First-principles data

compound, space group, case, functional, volume per atom [Å³/atom]
Cu4GeTe5, R-3m, -, DFT (r2SCAN), 21.4
Mo3Se3S2Te, Cm, -, r2SCAN+D3(BJ), 20.3
Pd2Cu2Sn, C2/m, +3% biaxial strain in the (001) plane, PET-OMat-S (machine-learned potential), 15.4
Nb3CrAl2B2, P3m1, -, DFT (r2SCAN), 14.3